First-principles data

Q: What does transition-state theory on rev-vdW-DF2//r2SCAN+rVV10 give for the reaction OH* + BuSH → SBu* + H2O (BuSH = butanethiol) on amorphous HfO2 with 6.7 OH per nm² (1.19 nm² cell, gas at 10 Pa) (remark: this method missed its lab check on sticking probabilities; one patch of a glass that a learned potential made)?
A: The log10 of the net rate per site in s⁻¹, ignoring competing reactions (150 °C) is 2.1, the log10 of the net rate per site in s⁻¹, ignoring competing reactions (250 °C) is 1.9, the log10 of the net rate per site in s⁻¹, ignoring competing reactions (350 °C) is 1.6 and the log10 of the net rate per site in s⁻¹, ignoring competing reactions (450 °C) is 1.3.